Calculated properties

PBEsol ΔSCF on r2SCAN+rVV10 geometries predicts that a surface Si atom (bonded to F and 2 Si, and to F of the adsorbate; 1.5 Å below the adsorbate-free surface's top heavy atom; one of 2 alike) beside reacted SF6 (split into F4S (with no bond to the surface) and 2 × F (on Si)) on Si(100)-(2×1) with two F atoms per dimer, one at each end (adsorbate coverage of 0.85 per nm²) (remark: its lab check passed, but had no case like this; other products may be lower) has a core-level Si 2p3/2 binding energy (from the vacuum level of the adsorbate-free surface, calibrated to one measured line) of 107.62 eV and a core-level Si 2p3/2 binding-energy shift (relative to the substrate's own line) of 1.99 eV.

HSE06 ΔSCF on r2SCAN+rVV10 geometries predicts that a surface Si atom (bonded to 3 N, and to C of the adsorbate; 0.5 Å above the adsorbate-free surface's top heavy atom; one of 2 alike) beside reacted InMe3 (split into CH3In (on N) and 2 × CH3 (on Si)) on bare β-Si3N4 (10-10) surface (adsorbate coverage of 0.76 per nm²) (remark: its lab check passed, but had no case like this; other products may be lower) has a core-level Si 2p3/2 binding energy (from the vacuum level of the adsorbate-free surface, calibrated to one measured line) of 107.50 eV and a core-level Si 2p3/2 binding-energy shift (relative to the substrate's own line) of 0.06 eV.

PBEsol ΔSCF on r2SCAN+rVV10 geometries predicts that a surface Si atom (bonded to O and 2 C, and to O of the adsorbate; 1.3 Å below the adsorbate-free surface's top heavy atom) beside reacted tBuCOOH (turned into C6H13O2 (with CH3 from the slab, on Si)) on amorphous SiO2 with 2.1 OSiMe3 and 2.1 OH per nm² (coverage 0.69 per nm²) (remark: its lab check passed, but had no case like this; one small patch, and a learned potential made the glass; the surface is metastable, as it has a lower form; other products may be lower) has a core-level Si 2p3/2 binding energy (from the vacuum level of the adsorbate-free surface, calibrated to one measured line) of 106.00 eV and a core-level Si 2p3/2 binding-energy shift (relative to the substrate's own line) of -2.13 eV.

PBEsol ΔSCF on r2SCAN+rVV10 geometries gives a surface Si atom (bonded to O, Si and 2 Ge, and to N of the adsorbate; 1.1 Å below the adsorbate-free surface's top heavy atom) beside intact adsorbed Hf(NMe2)4 on Si0.5Ge0.5(100), with OH on each dimer's Si and H on its Ge, on alternate sides of the row (coverage 0.82 per nm²) (remark: its lab check passed, but had no case like this; one random arrangement of the alloy; at best metastable, as a reacted form is lower) a core-level Si 2p3/2 binding energy (from the vacuum level of the adsorbate-free surface, calibrated to one measured line) of 105.03 eV and a core-level Si 2p3/2 binding-energy shift (relative to the substrate's own line) of 1.26 eV.